DFT results

1. P4mm BaTiO3(001) ferroelectric capacitor with RuO2-terminated SrRuO3(001) top and bottom electrodes in short circuit, 17 cation planes thick, ending in BaO, cubic perovskite SrRuO3 strained to fit the film, abrupt single-domain model, with Ca in place of all the outermost cations at its top interface, polarized away from the top interface: r2SCAN+rVV10 (remark: not checked against measurements) out-of-plane strain at the film center relative to bulk with the same in-plane lattice parameters -0.9 %, average out-of-plane polar cation–anion displacement in the bulk 0.14 Å
2. P4mm PbTiO3(001) ferroelectric capacitor with RuO2-terminated SrRuO3(001) top and bottom electrodes in short circuit, ferroelectric thickness 17 cation layers, PbO terminal planes, cubic perovskite SrRuO3 contacts strained to match the film, ideally abrupt interfaces, one domain: r2SCAN+rVV10 (remark: not checked against measurements) out-of-plane strain at the film center relative to bulk with the same in-plane lattice parameters -2.3 %, average out-of-plane polar cation–anion displacement in the bulk 0.41 Å
3. BaTiO3(001) thin-film capacitor (polar tetragonal P4mm phase) with TiN(001) electrodes at zero bias (short circuit), 17 cation planes thick, ending in BaO, rock-salt TiN strained to fit the film, abrupt single-domain model: r2SCAN+rVV10 (remark: not checked against measurements; the electrode is strained by up to 6.1%) out-of-plane strain at the film center relative to bulk with the same in-plane lattice parameters 0.2 %
4. w-AlN(0001) capacitor with LaO-terminated LaNiO3(001) electrodes under short-circuit boundary conditions, monodomain film of 8 cation layers, LaNiO3 in the cubic perovskite structure strained to match it, abrupt interfaces: r2SCAN+rVV10 (remark: not checked against measurements; an electrode reconstructed) out-of-plane strain at the film center relative to bulk with the same in-plane lattice parameters -1.4 %
5. a shorted capacitor of tetragonal (P4mm) BaTiO3 (001) between Pt(001) electrodes, 17 cation planes thick, ending in TiO2, at -2% biaxial strain, fcc Pt strained to fit the film, abrupt single-domain model: r2SCAN+rVV10 (remark: not checked against measurements) out-of-plane strain at the film center relative to bulk with the same in-plane lattice parameters -0.7 %, average out-of-plane polar cation–anion displacement in the bulk 0.20 Å
6. short-circuited ZrB2(0001)/Al0.75Sc0.25N(0001)/ZrB2(0001) capacitor with a wurtzite film and Zr-terminated electrodes, 8-cation-layer monodomain film, minority cations ordered in zigzag chains, sharp interfaces, AlB2-structure ZrB2 electrodes strained to the film lattice: r2SCAN+rVV10 (remark: not checked against measurements) out-of-plane strain at the film center relative to bulk with the same in-plane lattice parameters 0.8 %, average out-of-plane polar cation–anion displacement in the bulk 0.55 Å
7. ferroelectric t-PbTiO3(001) (P4mm) between (001)-oriented palladium plates with no voltage across them, 16 cation planes thick, ending in TiO2 below and PbO above, fcc Pd strained to fit the film, abrupt single-domain model, polarized away from the top interface: r2SCAN+rVV10 (remark: not checked against measurements) out-of-plane strain at the film center relative to bulk with the same in-plane lattice parameters -3.8 %, average out-of-plane polar cation–anion displacement in the bulk 0.41 Å
8. ferroelectric t-PbTiO3(001) (P4mm) between (001)-oriented platinum plates with no voltage across them, 9 cation planes thick, ending in TiO2, fcc Pt strained to fit the film, abrupt single-domain model: r2SCAN+rVV10 (remark: not checked against measurements; the film is so thin that its interfaces distort its middle) out-of-plane strain at the film center relative to bulk with the same in-plane lattice parameters -2.0 %
9. ferroelectric t-PbTiO3(001) (P4mm) between (001)-oriented vanadium plates with no voltage across them, tFE = 17 cation layers, TiO2-terminated, BCC V strained to the ferroelectric's lattice, sharp interfaces, single domain: r2SCAN+rVV10 (remark: not checked against measurements; the electrode is strained by up to 7.9%) out-of-plane strain at the film center relative to bulk with the same in-plane lattice parameters -0.2 %
10. RuAl(001)/KNbO3(001)/RuAl(001) capacitor (P4mm film, Ru-terminated electrodes) under short-circuit boundary conditions, tFE = 17 cation layers, NbO2-terminated, RuAl (CsCl type) strained to the FE lattice, sharp interfaces, single domain: r2SCAN+rVV10 (remark: not checked against measurements; the electrode is strained by up to 5.8%) out-of-plane strain at the film center relative to bulk with the same in-plane lattice parameters -0.8 %